Computed values

1. BaIrSnGe [P4/nmm, tetragonal]: HSE06 computed energy band gap 0.00 eV
2. Sr2PdGa3 [P-6m2, hexagonal]: HSE06 computed energy band gap 0.00 eV
3. RuAl2 [I4/mmm, tetragonal], Si-on-Ru substitution, 1 out of 9: PBEsol substitutional energy 3.32 eV
4. MgHgSe2 [Pmn21]: LDA (remark: doubtful: it includes the strain energy of another functional's geometry) heat of formation -0.71 eV atom⁻¹
5. CsAuI4O12 [C2], N substituting for O (site 3 of 6), 8.33% N: PBEsol+SOC net magnetic moment of the simulation cell (spin only) 0.994 Bohr magnetons, highest spin moment of any atom 0.541 Bohr magnetons, largest single-atom μ_orb (magnitude) 0.012 Bohr magnetons
6. MgSc4PtCu2(10-10) [R-3m, rhombohedral], d_slab = 6.7 Å: HSE06 computed energy band gap 0.00 eV
7. TiPt2Al [P4/mmm]: PET-OMat-S (machine-learned potential) shear modulus (VRH average) 61.96 GPa, E_VRH 166.5 GPa, elastic stiffness constant C11 214.9 GPa, elastic stiffness constant C12 135.2 GPa, elastic stiffness constant C13 168.3 GPa, elastic stiffness constant C33 252.9 GPa
8. SrRh2B2(010) [Fddd, orthorhombic], d_slab = 4.7 Å: HSE06 computed energy band gap 0.00 eV
9. stannite Cu2HgGeS4, As-on-Hg substitution, 1 out of 4: HSE06 (remark: doubtful: it includes the strain energy of another functional's geometry) substitutional energy 2.10 eV
10. Y6ZnTe2 [P-62m, hexagonal], neutral Zn-on-Te antisite defect, periodic cell with 27 atoms: r2SCAN+SOC DOS within ~0.4 eV of EF 1.193 states/eV per atom
11. Cs2TiF6(110) [Fm-3m, cubic], d_slab = 12.7 Å: optB88-vdW CBM depth below vacuum 3.44 eV
12. PrAl2Si2 [P-3m1, trigonal]: BEEF-vdW total magnetic moment per atom 0.50 μ_B/atom
13. YRuAl11 [P-1], neutral Al vacancy (next to 10 Al), 26-atom cell: HSE06 DOS within ~0.4 eV of EF 0.306 states/eV per atom
14. SrRuIrSi2(100) [I-4m2, tetragonal], d_slab = 6.2 Å: r2SCAN DOS within ~0.2 eV of EF 0.534 states/eV per atom
15. TaMn [Pm-3m]: r2SCAN lattice parameter a 3.045 Å, ρ 13.88 g/cm^3, average nearest-neighbour interatomic distance 2.637 Å, minimum distance between any two atoms 2.637 Å
16. Ga5PAs3Sb(11-20) [R3m, rhombohedral], d_slab = 4.0 Å: r2SCAN CBM depth below vacuum 3.65 eV
17. CsPO2H2 [Pnma, orthorhombic], Si-on-P substitution, 1 out of 8: HSE06 lattice parameter a 8.656 Å, cell length b 6.699 Å, lattice constant c 8.186 Å, ⟨dNN⟩ (dopant site, 4-fold coordination) 1.557 Å, lattice volume change on a per-atom basis 0.681 %
18. Cd2Zn3S5 [C2], (100) surface, 8.8 Å film: HSE06 average nearest-neighbour interatomic distance 2.306 Å, distance between the top and bottom atomic planes of the slab 8.227 Å, minimum distance between any two atoms 2.157 Å
19. Ta3In(110) [P4/mmm, tetragonal], d_slab = 9.6 Å: LDA vacuum work function 5.00 eV
20. Ca3V2O8 [R-3m, rhombohedral]: revTPSS computed energy band gap 3.69 eV; vs experimental value: Ca3V2O8 (R3c): optical gap = 3.5 eV (fundamental absorption boundary, optical absorption)
21. Y6C2N [C2/m, monoclinic]: sX-LDA DOS within ~0.2 eV of EF 0.678 states/eV per atom
22. CsRbK2Na4Se4 [I4mm, tetragonal]: rSCAN mh* (harmonic average over directions) 1.315 m0
23. Ti5Al2N3 [R-3m, rhombohedral]: HSE06 DOS within ~0.4 eV of EF 0.354 states/eV per atom
24. CaPd4In2 [P42/mnm, tetragonal]: r2SCAN DOS within ~0.4 eV of EF 0.441 states/eV per atom